Calculated properties

According to HSE06 ΔSCF on r2SCAN+rVV10 geometries, a surface Zr atom (bonded to 6 O, and to Cl of the adsorbate; 1.3 Å below the adsorbate-free surface's top heavy atom; one of 2 alike) beside reacted Cl2 (split into Cl (on O) and Cl (on Zr)) on bare monoclinic ZrO2(-111) (coverage 0.75 per nm²) (remark: its lab check passed, but had no case like this; other products may be lower; less sure for a transition metal in a compound) has a Zr 3d5/2 relative binding energy (substrate line set to zero) of 0.08 eV.